Simulation summary

hybrid DFT (HSE06) run on U2PtC2 (I4/mmm), V_U[0] center, 25-atom cell, from the pure elements (remark: doubtful: it includes the strain energy of another functional's geometry) finished: defect formation energy = 4.66 eV
r2SCAN+SOC run on Ti3Ga2N (P4132), P_N center, 1 in 4 finished: density of states within about 0.4 eV of the Fermi level = 0.639 states/eV per atom